Simulation summary

hydroxylated α-cristobalite SiO₂(101) (single silanols, 4.9 OH/nm²), reaction B-O-H* + TiCl4 → B-O-TiCl3* + HCl (next cycle's ligand exchange; following O-H* + BCl3 → O-BCl2* + HCl and then O-BCl2* + H2O → O-BCl(OH)* + HCl and then O-BCl(OH)* + H2O → O-B(OH)2* + HCl; the grafted B is bonded to one O of the surface), calculated in a cell of 1.63 square nanometers by r2SCAN+rVV10 → ZPVE correction to ΔE‡ referenced to the adsorbed reactants -0.18 eV, zero-point energy correction to the transition-state energy relative to the separated reactants -0.14 eV, ΔZPE of adsorption prior to reaction 0.03 eV, zero-point energy correction to the reaction energy (separated reactants to separated products) -0.14 eV